| crystal | space group | case | theory | remark | result |
|---|---|---|---|---|---|
| ErMn2Si2 | I4/mmm | Hf substituting for Er, 1 in 5 | PET-OMat-S (machine-learned potential) | - | substitution energy 0.40 eV |
| trigonal LaAl2Si2 | P-3m1, no. 164 | neutral V_La, 45-atom supercell | HSE12+SOC | - | density of states within about 0.4 eV of the Fermi level 0.236 states/eV per atom |
| orthorhombic HgZn4Te5(1 0 0) | Imm2, no. 44 | film thickness 4.3 Å | HSE06 hybrid DFT | - | electron affinity 2.99 eV |
| InTeI | C2/m | neutral In-on-Te antisite, 36-atom cell | HSE06+D3(BJ) | - | theoretical widest gap near the Fermi level 0.677 eV; theoretical gap between filled and empty levels 0.000 eV |
| MgPd2Ga | Fm-3m | neutral Ga-on-Mg antisite, 32-atom cell, from the pure elements | r2SCAN meta-GGA | - | formation energy 0.44 eV |
| orthorhombic Ag9Cu(1 1 0) | Pmmm, no. 47 | film thickness 9.3 Å | HSE12s | - | work function 4.23 eV |
| trigonal NbWSi3C5 | P3m1, no. 156 | - | r2SCAN meta-GGA | - | lattice constant a 3.142 Å; lattice constant c 13.53 Å |
| orthorhombic BaCu2S2(0 0 1) | - | film thickness 10.2 Å | DFT-LDA | - | electron affinity 2.04 eV |
| tetragonal Y2ScGe2(1 0 0) | P4/mbm, no. 127 | film thickness 7.3 Å | DFT-LDA | - | work function 3.28 eV |
| rhombohedral La6TaO12 | R-3, no. 148 | neutral Cu_i, vs. pure elements, 38 atoms/cell | SevenNet-0 (machine-learned potential) | - | formation energy -0.36 eV |
| anti-Ruddlesden-Popper Na4OI2(1 0 0) | - | film thickness 9.3 Å | DFT (PBEsol) | - | ionization potential 4.46 eV |
| orthorhombic Pd4Ag(0 1 0) | Immm, no. 71 | film thickness 7.8 Å | N12 | doubtful: it includes the strain energy of another functional's geometry | surface energy 1.52 J/m2 |
| triclinic SrPd2Bi2 | P-1, no. 2 | neutral V_Pd (9-fold site), vs. pure elements, 30 atoms/cell | r2SCAN meta-GGA | - | formation energy 0.82 eV |
| cubic Ti3AuH3 | Pm-3n, no. 223 | - | HSEsol | - | density of states within about 0.4 eV of the Fermi level 0.236 states/eV per atom |
| hexagonal BaAu3Bi3 | P63/m, no. 176 | neutral V_Au, vs. pure elements, 28 atoms/cell | DFT-LDA | doubtful: it includes the strain energy of another functional's geometry | formation energy 0.88 eV |
| trigonal PdCo2NiGe2 | P3m1, no. 156 | - | EV93 | - | density of states within about 0.2 eV of the Fermi level 0.677 states/eV per atom; spin polarisation near the Fermi level -15.11 %; largest spin moment on one atom 0.715 μB |
| hexagonal VGaO3 | P63/mmc, no. 194 | - | r2SCAN meta-GGA | - | magnetic moment 0.40 μB/atom |
| trigonal Na2TiF6 | P-31m, no. 162 | - | r2SCAN meta-GGA | - | median energy of the optical transitions 9.497 eV |
| cubic Ti3Ga | Pm-3n, no. 223 | - | r2SCAN+D3(BJ) | - | density of states within about 0.4 eV of the Fermi level 1.222 states/eV per atom |
| InAl3P3As | Pm | - | r2SCAN meta-GGA | - | hole mass (harmonic mean over directions) 0.399 m_e; shear modulus (Hill average) 44.29 GPa; Young's modulus (Hill average) 112.4 GPa; Poisson's ratio (Hill average) 0.269; Vickers hardness (empirical estimate) 6.687 GPa; longitudinal speed of sound in a polycrystal 6.430 km/s |
| tetragonal CaMgLa2 | P4mm, no. 99 | - | MACE-MPA-0 (machine-learned potential) | - | shear modulus (Hill average) 17.96 GPa; Young's modulus (Hill average) 43.54 GPa; elastic constant C11 48.17 GPa; elastic constant C12 9.05 GPa; elastic constant C13 19.63 GPa; elastic constant C33 34.35 GPa |
| trigonal K3TiNb2O9 | P-3m1, no. 164 | neutral V_O (next to 1 Nb and 1 Ti), vs. pure elements, 30 atoms/cell | MACE-MPA-0 (machine-learned potential) | - | formation energy 0.14 eV |
| BaAuZnIn | R3m | (11-20) surface, 11.4 Å film | DFT (PBEsol) | - | surface energy 0.68 J/m2 |
| tetragonal GaAl4As4Sb(1 0 0) | I-4m2, no. 119 | film thickness 6.1 Å | SCAN+rVV10 | - | ionization potential 5.10 eV |
| orthorhombic La2CuO4 | - | Cl_O (6-fold site), 1 out of 16 | r2SCAN meta-GGA | - | density of states within about 0.4 eV of the Fermi level 0.129 states/eV per atom |
| tetragonal Rh5CuAl4(1 1 0) | P4/mmm, no. 123 | film thickness 4.2 Å | HISS | - | theoretical band gap 0.00 eV |
| α-NiMoO4 | - | Zr_Mo (site 2 of 2), 1 out of 4 | r2SCAN meta-GGA | - | substitution energy -0.73 eV |
| tetragonal TiMo2(1 1 0) | I4/mmm, no. 139 | film thickness 8.8 Å | MACE-MPA-0 (machine-learned potential) | - | surface energy 2.56 J/m2 |
| hexagonal Sc3ZnAl3Ge2(10-10) | P-62m, no. 189 | film thickness 11.7 Å | HSE06 hybrid DFT | - | density of states within about 0.2 eV of the Fermi level 0.244 states/eV per atom |
| TaNb11 | - | (001)-oriented film, about 15 Å thick, with chromium in place of the outermost niobium | r2SCAN meta-GGA | doubtful | work function 3.83 eV |
| SrCo2Al9 | P6/mmm | Fe substituting for Co, 1 in 4 | r2SCAN meta-GGA | - | lattice constant a 7.877 Å; lattice constant c 3.885 Å; mean distance from the doped site to its 9 nearest neighbours 2.433 Å; change in volume per atom 0.335 % |
| ScZn2SbO6 | R3 | neutral Zn vacancy (site 2 of 2), 40-atom cell, from the pure elements | r2SCAN+D3(BJ)-ATM | - | formation energy 6.17 eV |